Calculated properties

the reaction HCHO* → HCO* + H* on Si-terminated C54-TiSi2(111) by harmonic transition-state theory on RPBE//rev-vdW-DF2 -> log₁₀ of the forward rate constant k_f (s⁻¹) at 200 °C 3.2, log₁₀ of the forward rate constant k_f (s⁻¹) at 300 °C 5.0, log₁₀ of the forward rate constant k_f (s⁻¹) at 400 °C 6.2, base-10 logarithm of the per-site reverse rate constant in s⁻¹ at 300 °C and unit coverages 7.1, log10 of the probability of reaction per surface impingement from the gas at 300 °C -6.1